First-principles data

[r2SCAN+U] monoclinic Ge3 Mg3 O12 V2 (space group C2/c, No. 15) (remark: the magnetic order is undecided): net magnetization = 0.00 μB/atom